DFT results

formula	symmetry	system	functional	average DOS within approximately ±0.4 eV of the Fermi level [states/eV per atom]
Cu1 O6 Po1 Ra2	Fm-3m	Po_Cu^{×}, 40-atom supercell	hybrid DFT (HSE06)	0.105
C1 Si5 Sn2	Pm	-	DFT (r2SCAN)	0.109
D022 NbAl3	I4/mmm	-	DFT (r2SCAN)	0.160
Al1 Ga2 Sr1	Pnma	-	DFT (r2SCAN)	0.289
C2 Ga1 Ti4	Cmcm	Ga_Ti^{×} (14-fold site), 42-atom supercell	r²SCAN+SOC	0.485
HfAuCu4	F-43m	-	GAM	0.401
Nb2Au12ZnNi	I4/mmm	-	DFT (r2SCAN)	0.912
L12 TaRh3	-	Sb_Rh, 1 of 24 replaced	r²SCAN+SOC	0.498